At the r²SCAN level, cobalt substituting for nickel (Co_Ni) in Zr2Ni2Ag [P4/mbm, #127] (sublattice concentration 1/12) shows a unit-cell parameter a of 7.108 angstrom, a c lattice constant of 3.256 angstrom, a mean dopant–neighbour distance over the 9 closest atoms of 2.659 angstrom and a volume change per atom of -0.125 %.